Computed values

Calculations on Hg₂AsI in No. 160 (-0.8% isotropic strain within the (0001) plane) with PBE yield a cell volume per atom of 37 Å3/atom.